amorphous-phase InGaZnO4, In atom (bonded to 6 O; 3.05 Å from the defect) at interstitial H (charge +1; as a hydroxyl; nearest metals Zn at 2.4 Å, Ga at 2.5 Å, In at 2.8 Å, In at 2.9 Å and Zn at 2.9 Å) by HSE06 on r2SCAN geometries (remark: such values missed their lab check, which had only other elements; a learned potential made the glass; includes a lasting rearrangement of the glass; the sign means little, as η is near 1) → ¹¹⁵In nuclear quadrupole coupling constant (C_Q) -144 MHz